In₃YN₄ (R3̄m, #166) by PBEsol => mass per unit volume 7.819 g/cc, mean nearest-neighbor separation 2.349 Å, unit-cell parameter a 3.350 Å, unit-cell edge length c 32.08 Å, average In-site bond length (6 nearest neighbors) 2.348 Å
GeCrTe3, sheet, +1.2% biaxial strain in its plane by PBE => mean nearest-neighbor separation 2.626 Å, thickness t measured between outermost atomic centres 3.406 Å, minimum first-shell coordination distance d_min of Ge 2.414 Å, distance from Ge to its farthest first-shell neighbor 2.642 Å
BiO₂ (P4₂/mnm, #136) by rVV10 => D(E) averaged from about 0.2 eV below to about 0.2 eV above EF 0.382 states/eV per atom
TiGeO₄ (Pmn2₁, #31), on the lattice of SnGeO4 by PBE => mean nearest-neighbor separation 1.934 Å, average Ti-site bond length (6 nearest neighbors) 2.040 Å
Al₂NP (R3m, #160), -0.8% uniaxial strain along [1-100] by PET-OMat-S (machine-learned potential) => volume 15 Å³/atom
hcp Cu (P63/mmc), +2.4% biaxial strain in the (11-20) plane by PBEsol => unit-cell parameter a 2.556 Å, unit-cell edge length c 4.218 Å, mass per unit volume 9.053 g/cc, mean nearest-neighbor separation 2.469 Å, minimum first-shell coordination distance d_min of Cu 2.469 Å, distance from Cu to its farthest first-shell neighbor 2.570 Å [measured: unstrained Cu (fcc, Fm-3m): density 8.93 g/cm³]
TaTe₂, atomically thin sheet by PBE => lowest ω_opt(Γ) (< 0 if imaginary) 93.93 1/cm
TaNbSe5 (I4mm) by WC => D(E) averaged from about 0.2 eV below to about 0.2 eV above EF 0.533 states/eV per atom
Ti₂HfSi₃ (Cmmm, #65), at 8 GPa by r²SCAN => volume 15 Å³/atom
Zn₄MgO₅ (P6₃mc, #186) by PBEsol => me* 0.18 m_e
Au₂Cl₃ (R3̄c, #167) by LDA => mass per unit volume 7.763 g/cc, mean nearest-neighbor separation 2.569 Å, unit-cell parameter a 6.615 Å, unit-cell edge length c 16.94 Å, average Au-site bond length (6 nearest neighbors) 2.620 Å
BiCa₃PAs₂ (P6̄m2, #187) by MACE-MPA-0 (machine-learned potential) => elastic constant C44 12.19 GPa, Poisson's ratio (Voigt–Reuss–Hill average) 0.363, aggregate compressional wave velocity VP 3.875 km/s, isotropic aggregate VS 1.797 km/s, Debye characteristic temperature from elastic data 182.7 K
WBi₂O₆ (Aea2, #41), +0.8% uniaxial strain along [001] by SevenNet-0 (machine-learned potential) => energy relative to the unstrained structure 0.342 meV/atom, uniaxial tensile stress (negative in compression) 0.924 GPa
HfZrTi2O8 (C222) by GLLB-SC (remark: doubtful) => mh* (harmonic average over directions) 3.369 m_e
LaTaO2Te2 (R-3m) by PBEsol => mass per unit volume 8.555 g/cc, mean nearest-neighbor separation 2.576 Å, unit-cell parameter a 3.544 Å, unit-cell edge length c 32.50 Å, average Te-site bond length (7 nearest neighbors) 3.154 Å
Zn₃CdO₄ (Cm, #8), +2% biaxial strain in the (100) plane, other dimensions held by PBE+D3 => mh* (harmonic average over directions) 0.252 m_e
La2CrC4 (Ibam) by PBE => unit-cell parameter a 7.823 Å, unit cell dimension b 10.46 Å, unit-cell edge length c 5.269 Å
Si₆Ge₅Sn (P3m1, #156) by HSE06 (remark: doubtful: the step to a band edge, which was taken from another method's bands, may not hold here) => calculated direct band gap 0.841 eV
WCoP (Pnma, #62), +0.5% biaxial strain in the (001) plane by SevenNet-l3i5 (machine-learned potential) => energy relative to the unstrained structure 0.554 meV/atom, average in-plane stress (σxx + σyy)/2 (tensile > 0) 1.437 GPa
In₂GaSb₂Bi (Imm2, #44), -4.5% uniaxial strain along [001] by PBEsol => volume 33 Å³/atom
Zr2NiSiP (C2/m) by PBE => maximum site-projected spin moment 0.000 Bohr magnetons
BaPbTi2O6 (Amm2), -1.6% uniaxial strain along [001] by PBEsol => unit-cell parameter a 7.893 Å, unit cell dimension b 5.633 Å, unit-cell edge length c 5.601 Å, mass per unit volume 7.152 g/cc, mean nearest-neighbor separation 2.039 Å, minimum first-shell coordination distance d_min of Ba 2.744 Å
Li₂GeO₃ (Cmc2₁, #36), +1% biaxial strain in the (010) plane, other dimensions held by rigid-ion Morse (force field) => energy relative to the unstrained structure 0.882 meV/atom, average in-plane stress (σxx + σyy)/2 (tensile > 0) 1.258 GPa
AlLuO₃ (P6₃/mmc, #194) by r²SCAN => calculated E_gap 4.2 eV
Mn₂LiNaS₄ (Pm, #6), -1.5% biaxial strain in the (001) plane by MACE-MPA-0 (machine-learned potential) => energy relative to the unstrained structure 2.130 meV/atom, average in-plane stress (σxx + σyy)/2 (tensile > 0) -1.039 GPa
CsCrS2 (R-3m) by PBE => me* 0.54 m_e
AlMnLu₂O₆ (P4/mmm, #123), on the lattice of La2MnAlO6 by LDA (remark: doubtful) => magnetization M 0.3 μB per atom
GaVTe4 (P2/m) by PBE => D(E) averaged from about 0.4 eV below to about 0.4 eV above EF 0.585 states/eV per atom, maximum site-projected spin moment 1.203 Bohr magnetons
Al₂CuAgSe₄ (I4̄, #82) by PBE+D3(BJ) (remark: doubtful: it includes the strain energy of another functional's geometry) => formation energy -0.5 eV/atom
NbSe₂, atomically thin sheet, +2% uniaxial strain along a shortest lattice vector by PET-OMAD-S (machine-learned potential) => energy relative to the unstrained structure 2.291 meV/atom, 2D uniaxial stress σ (positive in tension) 1.111 N/m
Al₂InScN₄ (I4̄, #82), -2.4% uniaxial strain along [001] by PET-OMAD-S (machine-learned potential) => energy relative to the unstrained structure 2.153 meV/atom, uniaxial tensile stress (negative in compression) -2.249 GPa
PdPtSe₄ (P2₁/c, #14), +0.5% biaxial strain in the (001) plane by rev-vdW-DF2 => energy relative to the unstrained structure 0.371 meV/atom, average in-plane stress (σxx + σyy)/2 (tensile > 0) 0.579 GPa